Calculated properties

r2SCAN+rVV10 gives WF6 adsorbed on hydroxylated monoclinic HfO2(-111), with 2.3 terminal OH, 2.3 bridging OH and 2.3 H2O per nm² (coverage 0.76 per nm², intact) (remark: not checked against measurements; a bond of the surface opens) a ΔE_ads (negative means binding) of -2.77 eV.
rev-vdW-DF2//r2SCAN+rVV10 predicts that atomic H adsorbed on fluorinated anatase TiO2(101), with 5.2 terminal F and 5.2 bridging F per nm² (surface concentration 0.86E14 cm-2) (remark: not checked against measurements; a self-trapped state could be lower; the gap nearly closes, so it's sensitive to the cell and method) has a ΔE_ads (negative means binding) of -2.36 eV and an energy of adsorption from half an isolated H2 molecule of 0.07 eV.
rev-vdW-DF2 predicts that SiH3OCH(CH2N(CH3)2)(CH3) adsorbed on Si-terminated NiSi2(111) (remark: this method missed its lab check; some starts fell apart, so it may be short-lived) has a binding energy to the surface (negative if bound) of -0.90 eV and a formation energy relative to CH4(g), NH3(g), H2O(g), SiH4(g) and H2(g) of 2.93 eV.
optB88-vdW//rev-vdW-DF2 predicts that BH2Br on the (110) surface of molybdenum (remark: the same calculation in rev-vdW-DF2 missed its lab check; some starts fell apart, so it may be short-lived) has a binding energy to the surface (negative if bound) of -2.82 eV and a formation energy relative to BH3(g), HBr(g) and H2(g) of -3.67 eV.
rev-vdW-DF2//r2SCAN+rVV10 gives phenol adsorbed on bare α-Al2O3(0001) (adsorbed as the whole molecule, 0.73 per square nanometre) a ΔE_ads (negative means binding) of -1.54 eV.
r2SCAN+rVV10//rev-vdW-DF2 predicts that N2 adsorbed on Rh(111) precovered with 9.9 O per nm² (1.01 nm² cell) (remark: the same calculation in rev-vdW-DF2 missed its lab check on clean surfaces; the search may have missed a lower arrangement of the layer; the slab's lower magnetic state isn't used) has a binding energy to the surface (negative if bound) of -0.17 eV.
rev-vdW-DF2//r2SCAN+rVV10 predicts that atomic F adsorbed on bare wurtzite ZnO(10-10) (surface concentration 0.75E14 cm-2) (remark: not checked against measurements; a self-trapped state could be lower; the gap nearly closes, so it's sensitive to the cell and method) has a ΔE_ads (negative means binding) of -3.09 eV and an energy of adsorption from half an isolated F2 molecule of -1.91 eV.
r2SCAN+rVV10 predicts that EtSH adsorbed on α-cristobalite SiO2(101) with 2.4 OSiMe3 and 2.4 OH per nm² (coverage 0.61 per nm², intact) (remark: not checked against measurements; one of several forms of this termination) has a ΔE_ads (negative means binding) of -0.53 eV.
r2SCAN+rVV10 gives atomic Cl adsorbed on bare tetragonal W2N(001), of the β-Mo2N type (surface concentration 0.68E14 cm-2) (remark: this method missed its lab check; the surface is metastable, as it has a lower form) a ΔE_ads (negative means binding) of -4.56 eV and an energy of adsorption from half an isolated Cl2 molecule of -3.25 eV.
r2SCAN+rVV10 predicts that H2O adsorbed on the fluorinated m-ZrO2(-111) surface with a surface F density of 18.0 nm⁻² (adsorbed as the whole molecule, 0.75 per square nanometre) (remark: not checked against measurements; the surface is metastable, as it has a lower form; a bond of the surface opens) has a ΔE_ads (negative means binding) of -1.11 eV.
RPA@PBEsol//r2SCAN+rVV10 gives TiCl4 adsorbed on bare Pt(111) (coverage 0.94 per nm², intact) (remark: not checked against measurements) a ΔE_ads (negative means binding) of -1.67 eV.
RPBE-D3//r2SCAN+rVV10 gives RuO4 adsorbed on bare bixbyite Y2O3(111) (coverage 0.52 per nm², intact) (remark: not checked against measurements; its spin isn't that in which it was relaxed; the gap nearly closes, so it's sensitive to the cell and method) a ΔE_ads (negative means binding) of -1.41 eV.
RPBE//rev-vdW-DF2 gives HN(CH3)2 on the (110) surface of tungsten (remark: the same calculation in rev-vdW-DF2 missed its lab check) a binding energy to the surface (negative if bound) of -0.56 eV and a formation energy relative to CH4(g), NH3(g) and H2(g) of 1.63 eV.
RPBE-D3//r2SCAN+rVV10 predicts that BuNH2 adsorbed on 4H-SiC(0001), with one OH on each top Si atom (adsorbed as the whole molecule, 1.02 per square nanometre) (remark: not checked against measurements; an idealized termination) has a ΔE_ads (negative means binding) of -0.64 eV.
RPBE-D3//r2SCAN+rVV10 predicts that SiMe4 adsorbed on Si(100)-(2×1), with one F on each dimer atom (adsorbed as the whole molecule, 0.85 per square nanometre) (remark: not checked against measurements) has a ΔE_ads (negative means binding) of -0.25 eV.
vdW-DF2 gives methanol adsorbed on clean Ir(111) (adsorbed as the whole molecule, 0.98 per square nanometre) (remark: the same calculation in r2SCAN+rVV10 missed its lab check) a ΔE_ads (negative means binding) of -0.49 eV.